Calculated properties

Task: estimate the r2SCAN ΔSCF result for a metal with a share of the trapped electrons at interstitial H (charge -1; with two electrons trapped on metals) in low-density amorphous InGaZnO4 (4.75 g/cm³) (remark: not checked against measurements; a learned potential made the glass; without the cell's charged background, about 0.2 eV higher per unit of positive charge; some sites may ionize in a larger cell; some sites include a lasting rearrangement of the glass; most sites are probably less stable than at charge +1).
Answer: mean shift in In 3d core-electron binding energy (ΔCEBE) across the 3 sites whose first coordination shell is 5 O, measured from the In average in the defect-free film -0.64 eV

Task: estimate the PBEsol ΔSCF on r2SCAN geometries result for selenium at the oxygen position in bixbyite indium oxide (charge 0, atom: In with 5 O at 2.08 to 2.24 Å and 1 Se at 2.49 Å, 2.5 Å from the defect) (remark: such values missed their lab check, which had only other elements).
Answer: In 3d core-level shift relative to the same site in the perfect crystal 0.14 eV and In 3d binding energy minus its site-averaged value in the defect-free lattice 0.10 eV